Formula; Case; Functional; Remark; log rate (base 10, s⁻¹ per free site) with the gas at 1 Torr as the initial state, at 100 °C; log rate (base 10, s⁻¹ per free site) with the gas at 1 Torr as the initial state, at 200 °C; log rate (base 10, s⁻¹ per free site) with the gas at 1 Torr as the initial state, at 300 °C; log rate (base 10, s⁻¹ per free site) with the gas at 1 Torr as the initial state, at 400 °C; log10(k/s⁻¹) from the adsorbed state at 100 °C; log10(k/s⁻¹) from the adsorbed state at 200 °C
Si(100)-2×1 with both atoms of every dimer capped by a single H; reaction Si-H* + ZrCl4 → Si-ZrCl3* + HCl (ligand exchange on a hydrogen-ended surface), 1.18 nm² slab cell; transition-state theory on r2SCAN+rVV10; "not checked against measurements; the products lie above the transition state"; -14.4; -10.9; -8.6; -7.0; -8.5; -3.9